tetragonal BiLa₂O₂ (space group No. 139) / DFT-HSE06 / DOS within ~0.4 eV of E_F 0.145 states/eV per atom
tetragonal Mo₅Ta₂Ti (space group No. 139) / DFT-r2SCAN / DOS within ~0.4 eV of E_F 0.798 states/eV per atom
tetragonal CoGe₃La (space group No. 107), Sn substituting for Ge (5-fold site), 1 out of 15 / DFT-HSE06 / DOS within ~0.4 eV of E_F 0.286 states/eV per atom
tetragonal BCaNRu (space group No. 129), Ir substituting for Ru, dopant: Ir, 25% / DFT-HSE06 / DOS within ~0.4 eV of E_F 0.322 states/eV per atom
tetragonal GaPt₆Ta (space group No. 123) / DFT-PBEsol / DOS within ~0.4 eV of E_F 0.319 states/eV per atom
hexagonal CHfSbZr (space group No. 186) / DFT-r2SCAN / DOS within ~0.4 eV of E_F 0.435 states/eV per atom
Fe7InN2 (space group Fm-3m) / LAK / DOS within ~0.4 eV of E_F 0.607 states/eV per atom / spin polarisation near the Fermi level -71.02 % / maximum site-projected spin moment 3.146 Bohr magnetons
MoSi2-type PdTi₂, Mg substituting for Pd, 1 out of 9 / DFT-PBEsol / DOS within ~0.4 eV of E_F 0.804 states/eV per atom